Simulation summary

At the PBEsol level, Cu1 Ga1 In1 O4 [R3m] (-2% uniaxial deformation along [0001]) shows a mean transverse strain of 0.756 %.

According to r2SCAN, AlB2-type NbB2 (+0.5% uniaxial deformation along [1-100]) has a mean transverse strain of -0.110 %.

According to PBEsol, gamma-H2CdO2 (+2% uniaxial deformation along [100]) has a mean transverse strain of -0.733 %.

At the PBEsol level, Co2 Mn1 [P-3m1] (+2% uniaxial deformation along [1-100]) shows a mean transverse strain of -0.482 %.

At the PBEsol level, w-BN [P63mc] (-1% uniaxial strain along [11-20]) shows a mean transverse strain of 0.097 %.

According to PBEsol, K4PtNiH4 [P4/mmm] (-2% uniaxial strain along [110]) has a mean transverse strain of 0.339 %.

According to PBE, Ruddlesden–Popper Li2SrNb2O7 [I4/mmm] (+1% uniaxial deformation along [001]) has a mean transverse strain of -0.160 %.

According to PBE, C1 Si6 Sn1 [P-42m] (+2.25% uniaxial deformation along [001]) has a mean transverse strain of -0.612 %.

According to PBE, ordered Hf0.5Zr0.5O2 [I41/a] (+0.5% uniaxial deformation along [001]) has a mean transverse strain of -0.047 %.

At the PBEsol level, Pd1 Pt1 Te2 [Pmmm] (+3% uniaxial deformation along [001]) shows a mean transverse strain of -1.896 %.

At the PBE level, CuO [P42/mmc] (+2% uniaxial strain along [110]) shows a mean transverse strain of -0.906 %.

At the PBE level, In2GaAl3N6 [P31m] (+1.2% uniaxial strain along [0001]) shows a mean transverse strain of -0.257 %.

At the PBE level, Ta1 Te8 W1 [P422] (-1% uniaxial deformation along [001]) shows a mean transverse strain of 0.128 %.

According to r2SCAN, SnPb2SeTe2 [P-3m1] (-1.2% uniaxial strain along [11-20]) has a mean transverse strain of 0.373 %.

According to PBEsol, ordered Sn0.5Ge0.5 [P3m1] (-3.6% uniaxial deformation along [0001]) has a mean transverse strain of 0.899 %.

According to PBE, EuSrSeTe [R3m] (-1.5% uniaxial strain along [0001]) has a mean transverse strain of 0.454 %.